Calculated properties

Within r2SCAN meta-GGA, orthorhombic WVO₄ (Cmmm, orthorhombic) is found to have an electronic DOS in a window of about ±0.2 eV centered on the Fermi energy of 0.285 states/eV per atom, a spin polarization P close to the Fermi level of 74.60 % and a largest atomic spin magnetic moment of 1.762 μB.

Within DFT (PBEsol), tetragonal Sr₂H₂ClBr (P4mm, tetragonal) is found to have a harmonic average of the effective mass of holes over crystal directions of 0.793 mₑ, a G_VRH of 23.19 GPa, an isotropic Young's modulus in the Voigt–Reuss–Hill (VRH) scheme of 58.45 GPa, a C11 of 79.03 GPa and a C12 of 23.36 GPa.

Mn3Al (I4/mmm) (+2% biaxial strain in the (001) plane) was studied in DFT (PBE), where its electronic DOS in a window of about ±0.2 eV centered on the Fermi energy equals 0.931 states/eV per atom, its avg. Fermi velocity v_F equals 2.539 10⁵ m/s, its spin polarization P close to the Fermi level equals -53.53 % and its largest atomic spin magnetic moment equals 2.571 μB.

β-Sn₃N₄ was studied in PET-OMat-S (machine-learned potential), where its C44 equals 17.40 GPa.

tetragonal ordered CeTe₀.₅S₀.₅ (P4/mmm, tetragonal) was studied in PET-OMat-S (machine-learned potential) (remark: without LO-TO splitting), where its ω_max(Γ) equals 193 1/cm.

trigonal ordered ZnS₀.₅Se₀.₅ (P3m1, trigonal) was studied in LAK, where its harmonic average of the effective mass of holes over crystal directions equals 0.450 mₑ.

Within DFT (PBE), CsInSeTe (Fmmm) is found to have an average volume per atom of 38.7 Å3/atom.

triclinic ordered Cd₀.₅Zn₀.₅PtF₆ (P-1, triclinic) (-4.5% (001) biaxial strain) was studied in HSE06@PBE, where its computed min. direct gap equals 4.110 eV.

BaCaGe2O6 (P4/mmm) was studied in MACE-MPA-0 (machine-learned potential), where its average volume per atom equals 11.7 Å3/atom.

Within LDA (VWN), tetragonal CeCu₂Ge₂ (I4/mmm, tetragonal) (remark: doubtful) is found to have an electronic DOS in a window of about ±0.2 eV centered on the Fermi energy of 1.200 states/eV per atom and a spin polarization P close to the Fermi level of 65.78 %.

Within PET-OMAD-S (machine-learned potential), trigonal Li₁₃Ge₅ (P-3m1, trigonal) is found to have a C44 of 20.56 GPa, a Poisson's ratio (Hill) of 0.198, a longitudinal sound speed in the polycrystalline material of 4.895 km s⁻¹, a shear sound speed (polycrystalline) of 3.005 km s⁻¹ and a Debye temperature derived from elastic moduli of 403.7 K.

Within B3LYP, Al3As2Sb (I-4m2) (-2% biaxial strain in the (001) plane) is found to have a computed energy band gap of 2.36 eV.

Within DFT (PBE), monoclinic In₄NPAs₂ (Pm, monoclinic) (uniaxial strain ∥ [010]: +2.4%) is found to have an average volume per atom of 25.2 Å3/atom.

monoclinic ordered ZnSe₀.₇₅Te₀.₂₅ (Cm, monoclinic) (uniaxial strain ∥ [010]: +2%) was studied in DFT (PBE), where its strain energy equals 1.993 meV per atom and its uniaxial tensile stress (negative in compression) equals 1.329 GPa.

Within vdW-DF-C09, cubic Sr₂WReO₆ (Fm-3m, cubic) is found to have an electronic DOS in a window of about ±0.2 eV centered on the Fermi energy of 0.300 states/eV per atom.

rhombohedral Mg₃Zn₄O₇ (R3m, rhombohedral) ((11-20) plane strained biaxially by +2%, remaining dimensions unchanged) was studied in SevenNet-l3i5 (machine-learned potential), where its strain energy equals 8.555 meV per atom and its mean biaxial stress (tension positive) equals 5.351 GPa.

When unstrained Nb2O5 (orthorhombic, Pbam) is measured, the band gap is 3.5 eV. Within DFT (PBE), orthorhombic Nb₂O₅ (Cmmm, orthorhombic) (uniaxial strain ∥ [001]: +1%) is found to have a computed min. direct gap of 2.028 eV.

hexagonal RuCu (P-6m2, hexagonal) was studied in DFT (PBE), where its average volume per atom equals 13.1 Å3/atom.

Within DFT (PBE), hexagonal perovskite CsMgCl₃ (+0.5% (0001) biaxial strain) is found to have a lowest zone-center optical phonon frequency (negative if imaginary) of 28.97 1/cm, a mean high-frequency relative permittivity of 2.607, an isotropically averaged refractive index n(λ → ∞) of 1.615 and a double refraction (n_e − n_o) of 0.018.

Bi2TiAlO6 (Fm-3m) (at 6 GPa) was studied in revTPSS (remark: doubtful), where its electronic DOS in a window of about ±0.2 eV centered on the Fermi energy equals 0.323 states/eV per atom.

Within SCAN, CsScHf2O6 (P4/mmm) (remark: doubtful: it includes the strain energy of another functional's geometry) is found to have a formation enthalpy of -3.23 eV/atom.

AlBN2 (Amm2) was studied in DFT (PBE), where its computed energy band gap equals 2.67 eV.

hexagonal NdIrAuSi₃ (P-6m2, hexagonal) was studied in MACE-MPA-0 (machine-learned potential), where its C11 equals -16.38 GPa, its C12 equals 286.2 GPa, its C13 equals 100.2 GPa, its C33 equals 250.4 GPa and its C44 equals 7.02 GPa.

Within DFT (PBEsol), monoclinic K₄AgAuSbAs (Cm, monoclinic) (+0.75% (001) biaxial strain) is found to have an effective mass of electrons of 0.31 mₑ.